gaseous B(SH), name: (sulfanyl)boron
functional: binary-encounter-Bethe (BEB) theory on Hartree-Fock orbitals with an ωB97M-V threshold
remark: not checked against measurements
maximum total electron ionization cross section σ_max: 6.06 Å²
energy of the electron-impact ionisation cross-section maximum: 61 eV

gaseous Ta(iPr)Cl4, name: tetrachloro(isopropyl)tantalum
functional: binary-encounter-Bethe (BEB) theory on Hartree-Fock orbitals with an ωB97M-V threshold
remark: not checked against measurements; Hartree-Fock's electronic state may differ from DFT's
maximum total electron ionization cross section σ_max: 23.4 Å²
energy of the electron-impact ionisation cross-section maximum: 74 eV

gaseous Ir(EtCp)(cod), name: (1,5-cyclooctadiene)(ethylcyclopentadienyl)iridium
functional: binary-encounter-Bethe (BEB) theory on Hartree-Fock orbitals with an ωB97M-V threshold
remark: not checked against measurements; Hartree-Fock's electronic state may differ from DFT's
maximum total electron ionization cross section σ_max: 41.4 Å²
energy of the electron-impact ionisation cross-section maximum: 74 eV

gaseous CoBr3, name: cobalt tribromide
functional: binary-encounter-Bethe (BEB) theory on Hartree-Fock orbitals with an ωB97M-V threshold
remark: not checked against measurements; Hartree-Fock's electronic state may differ from DFT's
maximum total electron ionization cross section σ_max: 13.6 Å²
energy of the electron-impact ionisation cross-section maximum: 66 eV

gaseous TeO2Br2, name: dibromodioxotellurium
functional: binary-encounter-Bethe (BEB) theory on Hartree-Fock orbitals with an ωB97M-V threshold
remark: not checked against measurements
maximum total electron ionization cross section σ_max: 12.7 Å²
energy of the electron-impact ionisation cross-section maximum: 77 eV

gaseous SnH3(OMe), name: trihydrido(methoxo)tin
functional: binary-encounter-Bethe (BEB) theory on Hartree-Fock orbitals with an ωB97M-V threshold
remark: not checked against measurements
maximum total electron ionization cross section σ_max: 9.24 Å²
energy of the electron-impact ionisation cross-section maximum: 72 eV

gaseous Ge(CH2SiMe3)Cl3, name: trichloro(trimethylsilylmethyl)germane
functional: binary-encounter-Bethe (BEB) theory on Hartree-Fock orbitals with an ωB97M-V threshold
remark: not checked against measurements
maximum total electron ionization cross section σ_max: 25.5 Å²
energy of the electron-impact ionisation cross-section maximum: 72 eV

gaseous BMe(NH3), name: ammine(methyl)boron
functional: binary-encounter-Bethe (BEB) theory on Hartree-Fock orbitals with an ωB97M-V threshold
remark: not checked against measurements
maximum total electron ionization cross section σ_max: 9.34 Å²
energy of the electron-impact ionisation cross-section maximum: 63 eV